At the DFT-HSE06 level, germanium and cerium co-doped tetragonal-phase ZrO₂ (P42/nmc), at 6.25% and 6.25% of cation sites, respectively (zero stress, one Zr₂₈Ge₂Ce₂O₆₄ special quasirandom structure (SQS)) (remark: not checked against measurements) shows a calculated band-gap energy (counting any defect levels) of 4.20 eV.

At the HSE06 on r²SCAN+rVV10 geometries level, the polar Pca2₁ phase of Hf₀.₅Zr₀.₅O₂ with 12.5 cat.% Eu and compensating vacancies on 3.12% of O sites (zero pressure, single Hf₁₄Zr₁₄Eu₄O₆₂ SQS realization, lowest switching path found with all atoms free to move independently, 32 f.u.) (remark: 4f levels left out) shows a calculated band-gap energy (at the transition state) of 5.31 eV.

According to DFT-PBEsol, B3-type GaN with cation-site occupancies of 4.17% Li and 4.17% P (zero stress, one Ga₄₄Li₂P₂N₄₈ special quasirandom structure (SQS)) (remark: the same calculation in HSE06 missed its lab check) has a calculated band-gap energy (counting any defect levels) of 0.46 eV.

At the HSE06 on r²SCAN+rVV10 geometries level, Y,Ta-codoped polar orthorhombic Hf₀.₅Zr₀.₅O₂ (Pca2₁) with 6.25% Y and 6.25% Ta on the cation sites ((001) film, -2% biaxial strain, Hf₁₄Zr₁₄Y₂Ta₂O₆₄ SQS cell, homogeneous polarization switching via the tetragonal phase) shows a calculated band-gap energy (at the transition state) of 5.43 eV.

According to r²SCAN+rVV10, layered hexagonal (held flat) GaN with In on 8.33% of the cation sites (clamped to the wurtzite phase's (0001) plane at -2% biaxial strain, one quasi-random Ga44In4N48 cell) (remark: the same calculation in HSE06 missed its lab check) has a calculated band-gap energy (counting any defect levels) of 2.15 eV.

At the DFT-HSE06 level, lanthanum and scandium co-doped monoclinic ZrO₂ (P21/c) on 6.25% and 6.25% of cation sites respectively, with 3.12% of O sites vacant for charge compensation (zero stress, one Zr₂₈La₂Sc₂O₆₂ special quasirandom structure (SQS)) (remark: not checked against measurements) shows a calculated band-gap energy (counting any defect levels) of 5.33 eV.

At the r²SCAN+rVV10 level, P-AlSe/ZrS₂ with GaSe-type AlSe above ZrS₂, AbC AbbA stacking (site letters run upward, cations lowercase and anions uppercase, layers constrained to equal in-plane lattice constants) (remark: not checked against measurements) shows a calculated band-gap energy of 0.88 eV.

At the optB86b-vdW level, a parallel bilayer of CdI₂-type ZnBr₂ on ZrS₂, strained to a common lattice, AbC AbC stacked (site letters run upward, cations lowercase and anions uppercase, layers constrained to equal in-plane lattice constants) (remark: not checked against measurements) shows a calculated band-gap energy of 1.20 eV.

According to HSE06 on r²SCAN+rVV10 geometries, (Na, Y) co-doped layered hexagonal ZnO with 8.33% Na and 8.33% Y on the cation sites, layers held flat (zero stress, one Zn₄₀Na₄Y₄O₄₈ special quasirandom structure (SQS)) (remark: this method missed its lab check) has a calculated band-gap energy (counting any defect levels) of 2.62 eV.

According to HSE06 on r²SCAN+rVV10 geometries, La,V-codoped polar orthorhombic ZrO₂ (Pca2₁) with 9.38% La and 9.38% V on the cation sites (zero stress, one Zr₂₆La₃V₃O₆₄ special quasirandom structure (SQS)) (remark: not checked against measurements; the polar phase is strongly distorted) has a calculated band-gap energy (counting any defect levels) of 3.54 eV.

At the DD-PBE0 on r²SCAN+rVV10 geometries level, an anatase-type TiO₂–GeO₂ superlattice with (100) stacking (2 and 2 cation planes in turn, stress-free, space group Pmna) (remark: not checked against measurements) shows a calculated band-gap energy of 4.55 eV.

According to HSE06 on r²SCAN+rVV10 geometries, the polar Pca2₁ phase of HfO₂ with 6.25 cat.% Ba and compensating vacancies on 3.12% of O sites (uniform cation-plane-crossing switching path through Pbcm (oxygen crosses), (001) film, ε_biax = +2%, one quasirandom Hf₃₀Ba₂O₆₂ cell) has a calculated band-gap energy (at the transition state) of 5.01 eV.